## low-density a-InGaZnO4 (ρ = 5.24 g/cm³), O atom (bonded to 1 In, 1 Ga and 1 Zn; 2.67 Å from the defect) at interstitial H (charge -1; as H on metal; nearest metals Zn at 1.6 Å, Zn at 1.7 Å, In at 3.3 Å, Zn at 3.4 Å and Zn at 3.4 Å)
LAK on r2SCAN geometries results
remark: such values missed their lab check; a learned potential made the glass; usually not the lowest form at this charge
¹⁷O quadrupole coupling constant (C_Q): 4.36 MHz